Computed values

ZrAs [Fm-3m] by r2SCAN+rVV10 => stiffness matrix element C44 39.78 GPa
Sr2InSbO6 [No. 123] by MACE-MPA-0+D3(BJ) (machine-learned potential) => stiffness matrix element C44 43.29 GPa, νH 0.274, vL (polycrystal) 5.946 km s⁻¹, polycrystalline transverse sound velocity 3.320 km s⁻¹, Debye temperature derived from elastic moduli 457.4 K
fluorite-type nickel disilicide by vdW-DF-cx => stiffness matrix element C44 68.93 GPa
ordered In0.75Sc0.25N [No. 160] by CHGNet 0.3.0 (machine-learned potential) => stiffness matrix element C44 18.54 GPa, νH 0.393, vL (polycrystal) 4.864 km s⁻¹, polycrystalline transverse sound velocity 2.039 km s⁻¹, Debye temperature derived from elastic moduli 273.7 K
In5AlP2Sb4 [No. 156] by PET-OMAD-S (machine-learned potential) => stiffness matrix element C44 18.73 GPa, νH 0.312, theoretical Vickers hardness (Hv, empirical model) 3.095 GPa, vL (polycrystal) 3.782 km s⁻¹, polycrystalline transverse sound velocity 1.977 km s⁻¹, Debye temperature derived from elastic moduli 211.1 K
Cu3Au-type Ni3Mn by GGA-PBEsol => stiffness matrix element C44 151.8 GPa, largest on-site spin moment 2.994 Bohr magnetons [measured: ordered moment = 3.2 μB (for Mn, ordered alloy)]
KLaZr2O6 [No. 123] by SevenNet-0 (machine-learned potential) => stiffness matrix element C44 63.11 GPa, νH 0.290, vL (polycrystal) 7.120 km s⁻¹, polycrystalline transverse sound velocity 3.873 km s⁻¹, Debye temperature derived from elastic moduli 526.4 K
Ag3Sn [No. 221] by WC => stiffness matrix element C44 36.66 GPa, νH 0.379, vL (polycrystal) 3.722 km s⁻¹, polycrystalline transverse sound velocity 1.644 km s⁻¹, Debye temperature derived from elastic moduli 209.0 K